Calculations on the reaction cyclo[C(CC)CCH(O)CCHCH]* → cyclo[CCCH(O)CCHCH]* + C2* on Mo(111) with harmonic transition-state theory on rev-vdW-DF2 (remark: this method missed its lab check on barriers; the saddle has no imaginary mode on a rigid slab; the barrier may be too low, as DFT didn't follow the whole path) yield a log10 of the forward rate constant in s⁻¹ (200 °C) of 3.3, a log10 of the forward rate constant in s⁻¹ (300 °C) of 5.0, a log10 of the forward rate constant in s⁻¹ (400 °C) of 6.2 and a log10 of the backward rate constant in s⁻¹ (300 °C, per site at unit coverages) of 4.9.
Calculations on the reaction O-H* + SiH4 → O-SiH3* + H2 (first ligand exchange) on OH-terminated α-Al2O3(0001) with a bridging-OH coverage of 15.3 per nm² (1.37 nm² simulation cell) with ωB97M-V//r2SCAN+rVV10 (remark: not checked against measurements) yield an adsorption energy before reaction (negative if bound) of -0.31 eV, a reaction energy (from the separated reactants to the separated products) of 0.77 eV, a reaction energy (from the separated reactants to the separated products, at the best site found) of -1.00 eV, a reaction energy (from the separated reactants to the adsorbed products, before desorption) of 0.66 eV and a desorption energy of the gaseous product of 0.11 eV.
With DFT (r2SCAN), we obtain for an O atom (bonded to 1 Ga and 2 Zn; to 1 Ga and 3 Zn without the defect; 3.01 Å from the defect) at interstitial H (charge +1; as a hydroxyl; nearest metals Ga at 2.3 Å, Zn at 2.4 Å, Zn at 2.6 Å, In at 2.8 Å and In at 2.8 Å) in InGaZnO4 in the amorphous phase (remark: not checked against measurements; a learned potential made the glass; includes a lasting rearrangement of the glass; without the cell's charged background, about 0.2 eV higher per unit of positive charge; with the core hole its sign may differ) an initial-state O 1s binding-energy shift (relative to its element's mean in the defect-free film) of -0.57 eV and an initial-state O 1s binding-energy shift (relative to the same atom without the defect) of -0.75 eV.
With HSE06-D3(BJ)//r2SCAN+rVV10, we obtain for the reaction (O)2Hf(NEtMe)2* + H2O → (O)2Hf(NEtMe)(OH)* + HNEtMe (co-reactant's ligand exchange; following O-H* + Hf(NEtMe)4 → O-Hf(NEtMe)3* + HNEtMe and then O-H* + O-Hf(NEtMe)3* → (O)2Hf(NEtMe)2* + HNEtMe; the grafted Hf is bonded to two O of the surface) on amorphous SiO2 with 4.1×10¹⁴ OH/cm² (1.45 nm² simulation cell) (remark: not checked against measurements; one patch of a glass that a learned potential made; the reference surface relaxed to a lower form) an adsorption energy before reaction (negative if bound) of -0.76 eV, a reaction energy (from the separated reactants to the separated products) of -0.18 eV, a reaction energy (from the separated reactants to the separated products, at the best site found) of -0.41 eV, a reaction energy (from the separated reactants to the adsorbed products, before desorption) of -1.29 eV and a desorption energy of the gaseous product of 1.11 eV.
With B3LYP-D4/C-PCM with no outer waters, we obtain for aqueous [Zn(C7H6N2)(H2O)5]²⁺ (octahedral, singlet, ligand bound by 1 ring N, protonated at ring N; ligand, in any protonation state: benzimidazole) a highest harmonic wavenumber of 3828 cm-1.
Calculations on hydrogen interstitial defect in amorphous In-Ga-Zn oxide of metal composition In:Ga:Zn = 1:3:6 (E_F at the CBM, referenced to ½H2) with DFT (r2SCAN) (remark: a learned potential made the glass; not checked against measurements) yield a standard deviation over sites of the formation energy (charge +1) of 0.21 eV and a standard deviation over sites of the formation energy (charge -1, counting only the hydride at -1) of 0.32 eV.
With transition-state theory on r2SCAN+rVV10, we obtain for the ligand transfer F* + SiCl2(CH3)2 → Cl* + SiFCl(CH3)2, which hands Cl to a top Hf atom (originally bonded to 5 F and 1 O) on am-HfO2 with 6.7 F per nm² of surface (in-plane supercell area: 1.19 nm2) (remark: this method missed its lab check on barriers; a higher saddle may lie on the way; one patch of a glass that a learned potential made; the barrier may be largely the molecule's release from another site; the surface is metastable, as it has a lower form) a log10 of the rate of crossing the barrier in s⁻¹ (from the gas at 1 Torr, per free site, 150 °C) of -2.3, a log10 of the rate of crossing the barrier in s⁻¹ (from the gas at 1 Torr, per free site, 250 °C) of -1.9, a log10 of the rate of crossing the barrier in s⁻¹ (from the gas at 1 Torr, per free site, 350 °C) of -1.6, a log10 of the rate constant of crossing the barrier in s⁻¹ (from the adsorbed state, 150 °C) of -1.6, a log10 of the rate constant of crossing the barrier in s⁻¹ (from the adsorbed state, 250 °C) of 0.9 and a log10 of the rate constant of crossing the barrier in s⁻¹ (from the adsorbed state, 350 °C) of 2.5.
With r2SCAN-D4//ωB97X-D3(BJ), we obtain for gaseous TaCl4(O2CH) (name: tetrachloro(formato)tantalum) (remark: not checked against measurements) a vertical ionization energy of 10.51 eV, an adiabatic ionization energy of 10.06 eV, a vertical electron affinity of 2.06 eV, an adiabatic electron affinity of 2.31 eV and an anion vertical detachment energy of 2.56 eV.
Calculations on the gas-phase dissociation InH2(tBu)⁻ → InH2 + tBu⁻ with ωB97M-V//ωB97X-D3(BJ) (remark: not checked against measurements) yield a dissociation energy at 0 K of 2.92 eV.
Calculations on the cleavage of the Si–H bond in SiH(SiH3)2-H (Si cluster model) by aqueous HF2⁻ (1 further explicit water, etchant at 1 mol/L, associative path) with LC-ωPBE-D3(BJ)/SMD//B3LYP-D4 (remark: this method missed its lab check; the change with temperature is unreliable; B3LYP-D4 and ωB97M-V disagree, so the saddle may be misplaced; with so few waters the separated reactants lie too high, so the etchant seems too reactive) yield a log10 of the Eyring rate per bond in s⁻¹ (80 °C, 1 mol/L of etchant) of -2.6.
With r2SCAN+rVV10, we obtain for methoxo(methyl)bis(methylcyclopentadienyl)hafnium adsorbed on a full inhibitor layer of butanethiol (bound by BuSH → C4H9* + S* + ½ H2; 2.7 per nm²) on clean tungsten (110) surface (1.48 nm² periodic slab model) a shortest distance from the molecule's Hf to an inhibitor's H of 3.21 Å, a height of the precursor's Hf above the undisturbed layer's top heavy atom of 2.1 Å and a net Bader charge of the adsorbed molecule of 0.00 e.
Calculations on a F interstitial defect in Si2CN4 [No. 41] with DFT (r2SCAN) (remark: the guest may have taken a host atom's site) yield a distance from the F atom to its nearest neighbour, Si (charge 0) of 1.59 Å.
With ωB97M-V/C-PCM//B3LYP-D4, we obtain for aq. HO2⁻ oxidation of Ga(OH)2(H2O)-PH2 (Ga-P bond, cluster model for GaP) (1 M etchant, 3 extra explicit solvent waters, competing path to the lowest found, oxidation in multiple steps) (remark: this method missed its lab check; probably too high, as this functional overestimates saddles with a long O-O bond; the metal has fewer neighbors than in many solids, so may react far more easily than its film; the metal may hold too few waters; ωB97M-V's barriers on metals are below measured ones) a Gibbs energy barrier at 25 °C (largest rise from the reactants or any minimum reached first) of 117.3 kJ/mol.
With rev-vdW-DF2, we obtain for H2 adsorbed on Ru/Si-terminated CsCl-type RuSi(110) (remark: this method missed its lab check on binding energies) a harmonic free energy of adsorption at 10 Pa (200 °C) of 0.64 eV, a harmonic free energy of adsorption at 10 Pa (300 °C) of 0.84 eV and a harmonic free energy of adsorption at 10 Pa (400 °C) of 1.03 eV.
Calculations on SiC (polytype 3C, space group F-43m, dopant Te, Si-site dopant occupancy 3.12%, concentration 1.5×10²¹ cm⁻³) (regular array of uncharged dopant atoms, r2SCAN-optimized cell of the undoped host, site point group -43m, spin-orbit effects omitted) with DFT (r2SCAN) (remark: the same calculation in HSE06 missed its lab check; another form is close in energy, and other methods may prefer it) yield a calculated change in the band gap on doping (between the host-like band edges) of -0.101 eV.
With r2SCAN+rVV10, we obtain for the reaction Ti-O + H2 → Ti-H + H-O of one molecule with one Ti-O bond in amorphous TiO2 (at one 2.22 Å bond picked as typical, with the attacked Ti bonded to 6 O, and the leaving O to 4 Ti at angles of 101°, 109° and 141° to the bond, with the molecule beside it, before it reacts) (remark: a learned potential made the glass) a Bader charge of the attacked Ti of 2.27 e, a Bader charge of the leaving O of -1.21 e, a Bader charge of the molecule's attacking H of 0.01 e and a Bader charge of the transferred H of -0.01 e.